Simulation summary

HfNbRh<sub>6</sub> [No. 123]; r2SCAN+D3(BJ)-ATM; density of electronic states g(E) within roughly 0.4 eV on either side of the Fermi level: 0.683 states/eV per atom
ZnSbN [Cm], In substituting for Zn (site 2 of 2), 1 in 10; rVV10 (remark: doubtful: the average over energy may be far from the value at the Fermi level itself, and can even change the other way); density of electronic states g(E) within roughly 0.4 eV on either side of the Fermi level: 0.168 states/eV per atom